{"formula": "Mo(110), with half a layer of O in threefold hollows (2×1)", "case": "surface Mo atom (bonded to 2 O and 10 Mo, and to I of the adsorbate; 1.2 Å below the adsorbate-free surface's top heavy atom; one of 2 alike) beside intact adsorbed HfI4, coverage 0.89 per nm²", "xc": "r²SCAN on r²SCAN+rVV10 geometries", "ground-state Bader charge of Mo [e]": 0.46, "Bader charge of Mo with the core hole (hole charge included) [e]": 0.01, "initial-state Mo 3d5/2 CLS range over like atoms (max − min) [eV]": 0.11}